First-principles data

| Compound | Symmetry | System | Theory | Ionization potential [eV] |
|---|---|---|---|---|
| In2TeS4(100) surface | I4/m | terminated by 2 S over In2Te, from the bulk band edges | r²SCAN+rVV10 | 6.45 |